According to DFT-r2SCAN, the C–vacancy complex in Ir in Fm-3m (remark: not checked against measurements) has a log₁₀ cv for 50% C trapping at 100 °C (cv in vacancies per host atom) of -16.0, a log₁₀ cv for 50% C trapping at 400 °C (cv in vacancies per host atom) of -9.2 and a log₁₀ cv for 50% C trapping at 800 °C (cv in vacancies per host atom) of -6.1.
According to PBEsol on rescaled r2SCAN geometries, C trapped at a vacancy of N in ZrN in Fm-3m (remark: not checked against measurements) has a log₁₀ cv for 50% C trapping at 100 °C (cv in vacancies per host atom) of -78.9, a log₁₀ cv for 50% C trapping at 400 °C (cv in vacancies per host atom) of -43.5 and a log₁₀ cv for 50% C trapping at 800 °C (cv in vacancies per host atom) of -27.0.